Calculated properties

The band of the bend of OH bonded to Si (mixed with the motion of the slab's own bonds; 10 modes per cell) on α-quartz SiO2(10-10) with 7.6 vicinal silanols per nm² (1.3 nm² per periodic cell) was studied in rev-vdW-DF2 (remark: such values missed their lab check in r2SCAN+rVV10), where its intensity-weighted band centre (harmonic) equals 1032 cm^-1.
The band of the antisymmetric N-H stretch of NH2 bonded to Ge (one mode per cell) at the reacting site after the step NH3(g) → NH2* + H* (at the two atoms of one dimer (bare Ge and bare Ge)) on H/Si(001)-(2×1) (fully covered apart from the reacting sites) (2.4 nm² per periodic cell) was studied in rev-vdW-DF2 (remark: the product may have lower forms), where its vibrational frequency in the harmonic approximation equals 3463 cm^-1.